Task: estimate the PBEsol result for cubic CsCdCl3 in Pm-3m.
Answer: compression modulus 36 GPa